[r2SCAN] monoclinic Ti3N2 (C2/m), NM calculation: density = 5.09 g/cm³, cohesive energy = 6.36 eV/atom, states at Fermi level = 0.445 per eV per atom
[r²SCAN+U] triclinic Cr2Si5O12 (P-1): volume = 14 Å³/atom
[r2SCAN] cubic Fe4NaAs12 (Im-3): volume = 17 Å³/atom
[r2SCAN] tetragonal AlMnPt2 (I4/mmm): net magnetic moment = 1.1 μB/atom
[PBEsol+DMFT at 600 K with a fixed double counting] In2Ti2VS6 (P-31m), double counting: fixed, bands: pbesol, kelvin: 600: magnetic ions' share of the states at the poorer edge of the gap by DMFT, taken as 0 if there is no gap or a wide band sets it = 0.00 %
[r2SCAN] NiPd5P (P4/mmm): largest atomic moment = 1.36 μB, magnetisation = 0.00 T, size of the spin polarisation at Fermi level = 0.00 %, lead of parallel spins over the best other order = -22 meV per magnetic atom
[r²SCAN+rVV10] monoclinic SrBC2 (P21/c): formation energy = -0.3 eV/atom
[r2SCAN] orthorhombic Cr6C (Pmmm): largest atomic moment = 2.54 μB, magnetisation = 0.00 T, size of the spin polarisation at Fermi level = 0.00 %, lead of parallel spins over the best other order = -179 meV per magnetic atom
[r²SCAN+rVV10] orthorhombic Ca5P3(1 1 0) surface (Cmcm): surface energy = 0.5 J/m2
[r2SCAN] orthorhombic CoBa4S5 (Pca21): formation energy = -2.0 eV/atom
[HSEsol] BaSb2Te4 (R-3m): calculated band gap = 0.6 eV
[r²SCAN+rVV10] C1b AuMnSb: formation energy = -0.2 eV/atom
[LDA] Mn3Ga (Pm-3m): magnetisation with spins free to turn = 0.00 T, lead of the lowest order, collinear or not, over parallel spins = 128 meV per magnetic atom
[r²SCAN+rVV10] monoclinic TiAlS3 (C2/m): largest atomic moment = 0.59 μB, magnetisation = 0.00 T, size of the spin polarisation at Fermi level = 0.00 %
[r2SCAN] orthorhombic VAlO4 (C2221), NM calculation: formation energy = -2.8 eV/atom
[r2SCAN] monoclinic CoMoMg (Pc): density = 6.09 g/cm³, energy above competing phases = 61 meV/atom, cohesive energy = 3.96 eV/atom, states at Fermi level = 0.57 per eV per atom